{"formula": "tetragonal Ti2H3", "sg": "P42/nnm, #134", "xc": "GGA-PBE", "magnetization M [Bohr magnetons per atom]": 0.00}
{"formula": "tetragonal EuYON", "sg": "P4/nmm, #129", "xc": "r²SCAN", "magnetization M [Bohr magnetons per atom]": 0.00}
{"formula": "Sr2CaWO6", "sg": "P21/c", "xc": "r²SCAN", "magnetization M [Bohr magnetons per atom]": 0.00}
{"formula": "trigonal FeAu3Cl6", "sg": "P312, #149", "xc": "r²SCAN+U+rVV10", "magnetization M [Bohr magnetons per atom]": 0.00}
{"formula": "orthorhombic ScCr2AsO8", "sg": "Imm2, #44", "xc": "r²SCAN", "magnetization M [Bohr magnetons per atom]": 0.33}
{"formula": "tetragonal PO2Br", "sg": "P41, #76", "xc": "r²SCAN+rVV10", "magnetization M [Bohr magnetons per atom]": 0.00}
{"formula": "NiAlP", "sg": "Pnma", "xc": "GGA-PBE", "magnetization M [Bohr magnetons per atom]": 0.00}
{"formula": "tetragonal CsRbNa2O2", "sg": "P4mm, #99", "xc": "r²SCAN", "magnetization M [Bohr magnetons per atom]": 0.00}
{"formula": "Be2AlSbO6", "sg": "C2", "xc": "r²SCAN", "magnetization M [Bohr magnetons per atom]": 0.00}
{"formula": "orthorhombic Ge2SeS", "sg": "Pmn21, #31", "xc": "r²SCAN+rVV10", "magnetization M [Bohr magnetons per atom]": 0.00}
{"formula": "NbBr4F", "sg": "I4/m", "xc": "r²SCAN+rVV10", "magnetization M [Bohr magnetons per atom]": 0.00}
{"formula": "orthorhombic Rb3Mn2As2Cl", "sg": "Cmcm, #63", "xc": "r²SCAN+rVV10", "magnetization M [Bohr magnetons per atom]": 0.00}
{"formula": "rhombohedral BaGe(BO3)2", "sg": "R-3, #148", "xc": "GGA-PBE", "magnetization M [Bohr magnetons per atom]": 0.00}
{"formula": "tetragonal Rb3MnBr5", "sg": "I4/mcm, #140", "xc": "r²SCAN+U+rVV10", "remark": "the magnetic order is undecided", "magnetization M [Bohr magnetons per atom]": 0.00}
{"formula": "orthorhombic Ca3Fe2O5Br2", "sg": "Imm2, #44", "xc": "r²SCAN+rVV10", "magnetization M [Bohr magnetons per atom]": 0.00}
{"formula": "tetragonal Sr2CuO4", "sg": "I4/mmm, #139", "xc": "r²SCAN", "magnetization M [Bohr magnetons per atom]": 0.00}